Calculated properties

* NiFeTi4 (space group P4/mmm, #123): EAM (force field) (remark: without LO-TO splitting) highest optical phonon frequency at Γ 285 cm⁻¹
* Cu3Ag2 (space group P4/nmm, #129): PET-OMAD-S (machine-learned potential) (remark: without LO-TO splitting) highest optical phonon frequency at Γ 239 cm⁻¹
* Ba2SrFeO6 (space group I4/m): r²SCAN (remark: doubtful; without LO-TO splitting) highest optical phonon frequency at Γ 711 cm⁻¹
* La2AgCu (space group P4/mmm): PET-OMAD-S (machine-learned potential) (remark: without LO-TO splitting) highest optical phonon frequency at Γ 115 cm⁻¹
* Cr2Fe (space group Fmmm): PBEsol (remark: without LO-TO splitting) highest optical phonon frequency at Γ 314 cm⁻¹
* FePt2Ni8 (space group C2/m): MACE-MPA-0 (machine-learned potential) (remark: without LO-TO splitting) highest optical phonon frequency at Γ 246 cm⁻¹
* Cu3Au2Pt2 (space group P-1, #2): PBEsol (remark: doubtful: it relaxed to a cell whose proportions differ from the given one's by over 8%; without LO-TO splitting) highest optical phonon frequency at Γ 222 cm⁻¹
* Mn3Hf2Ge (space group P6_3/mmc, #194): PBEsol (remark: without LO-TO splitting) highest optical phonon frequency at Γ 304 cm⁻¹
* Ga4Mg2Ca3 (space group C2/m, #12): MACE-MPA-0 (machine-learned potential) (remark: without LO-TO splitting) highest optical phonon frequency at Γ 228 cm⁻¹
* PtNaCsAs2 (space group Cmcm, #63): PBEsol (remark: without LO-TO splitting) highest optical phonon frequency at Γ 290 cm⁻¹
* SnP2O6F2 (space group P-3, #147): SevenNet-l3i5+D3(BJ) (machine-learned potential) (remark: without LO-TO splitting) highest optical phonon frequency at Γ 1056 cm⁻¹
* GaNiRuV (space group I-4m2, #119): PBEsol (remark: without LO-TO splitting) highest optical phonon frequency at Γ 262 cm⁻¹